Zr2GePTe2 (P-4m2), using the Zr2GeAsTe2 cell parameters | rev-vdW-DF2 | power reflection coefficient at 589 nm: 51.79 % | refractive index n (λ = 589 nm): 4.098 | imaginary refractive index (589 nm): 2.831 | refractive index n (λ = 193 nm): 1.290 | imaginary refractive index (193 nm): 2.412
NbW2Al (P4/mmm), P4/mmm order with 67% unlike pairs | r²SCAN | density: 12.59 g/cc | mean nearest-neighbour distance: 2.765 angstrom
WSSe (P-6m2) | GFN1-xTB (tight binding) (remark: doubtful: it relaxed to a cell whose proportions differ from the given one's by over 8%) | volume per atom: 18 Å³ per atom
InGaAl2N4 (P3m1) | MACE-MPA-0 (machine-learned potential) | volume per atom: 12 Å³ per atom
AuPbBi (P3m1), +1% biaxial strain parallel to (0001) | r²SCAN | lattice strain perpendicular to the (0001) planes: -1.029 %
FeCo3B4 (Pm), uniaxial strain ∥ [010]: -2.25% | OFR2 | total magnetic moment per atom: 0.1 μB per atom
dhcp aluminum, +1.5% biaxial strain parallel to (0001) | PBEsol (remark: without LO-TO splitting) | highest optical phonon frequency at Γ: 327 1/cm
RbIn2TiCl6 (R3) | PBEsol | total magnetic moment per atom: 0.1 μB per atom